Computed values

orthorhombic VSnO₃F (Pmn2₁, orthorhombic) / r2SCAN+rVV10 / crystallographic density Dx 5.71 g cm⁻³ / energy relative to competing phases 34 meV atom⁻¹ / cohesive energy per atom 5.42 eV per atom